Calculated properties

formula & system & functional & remark & common logarithm of the reaction probability per surface collision from the gas phase at 300 °C, layer blocking not included \\
\hline
the reaction Mo(CO)6* → Mo(CO)5* + CO* on Mo(110) precovered with 11.4 O per nm² & 1.75 nm² cell & harmonic transition-state theory on r²SCAN+rVV10//rev-vdW-DF2 & the same calculation in rev-vdW-DF2 missed its lab check on clean surfaces' barriers; the layer has a lower arrangement that the search missed; the layer rearranges into a higher form than its reference, and a lower one may exist; may be too fast, as any rise to the separated fragments isn't counted & 0.0 \\
CO* → C* + O* on CO-precovered Ru(0001) (5.9 CO/nm²) & periodic surface cell of 1.02 square nanometres & harmonic transition-state theory on RPBE//rev-vdW-DF2 & any barrier to entering the layer is left out & -12.7 \\